First-principles data

Formula; Symmetry; Method; Result; expt.
NiTeO4; No. 13; r2SCAN; "ρ_calc 6.44 g/cm³; energy relative to competing phases 9 meV/atom; atomization energy per atom 4.16 eV per atom"; -
calcium-ferrite-type CaCo2O4; -; r2SCAN+rVV10; "ρ_calc 5.71 g/cm³; energy relative to competing phases -21 meV/atom; atomization energy per atom 5.32 eV per atom"; -
LiLa2TaO6; P21/c; r2SCAN; "ρ_calc 7.21 g/cm³; energy relative to competing phases 3 meV/atom; atomization energy per atom 6.84 eV per atom"; -
DyRu2Si2; No. 139; r2SCAN; "ρ_calc 8.48 g/cm³; energy relative to competing phases -171 meV/atom; electronic DOS g(EF) 0.42 per eV per atom"; -
La2GeSi2; No. 63; r2SCAN+rVV10; "ρ_calc 5.72 g/cm³; energy relative to competing phases 13 meV/atom; atomization energy per atom 5.25 eV per atom; electronic DOS g(EF) 0.50 per eV per atom"; -
Co2B; No. 140; r2SCAN; "ρ_calc 8.29 g/cm³; energy relative to competing phases 9 meV/atom; atomization energy per atom 5.40 eV per atom; electronic DOS g(EF) 0.41 per eV per atom"; density 8100 kg/m³, or 8.1 g/cm³
CaLaPt2; No. 38; r2SCAN; "ρ_calc 9.85 g/cm³; energy relative to competing phases -27 meV/atom; atomization energy per atom 5.49 eV per atom; electronic DOS g(EF) 0.48 per eV per atom"; -
Ba2Pt; No. 166; r2SCAN; "ρ_calc 5.65 g/cm³; energy relative to competing phases -37 meV/atom; atomization energy per atom 3.97 eV per atom; electronic DOS g(EF) 0.46 per eV per atom"; -
NiTeO3; R-3; r2SCAN+U; "ρ_calc 5.12 g/cm³; energy relative to competing phases 18 meV/atom"; -
BaZnSi; No. 194; r2SCAN; "ρ_calc 4.76 g/cm³; energy relative to competing phases -31 meV/atom; atomization energy per atom 3.19 eV per atom; electronic DOS g(EF) 0.20 per eV per atom"; -
Ta3W4; No. 139; r2SCAN; "ρ_calc 18.19 g/cm³; energy relative to competing phases 17 meV/atom; atomization energy per atom 8.06 eV per atom; electronic DOS g(EF) 0.51 per eV per atom"; -
TaGa2; No. 141; r2SCAN; "ρ_calc 11.11 g/cm³; energy relative to competing phases 83 meV/atom; atomization energy per atom 4.72 eV per atom; electronic DOS g(EF) 0.25 per eV per atom"; -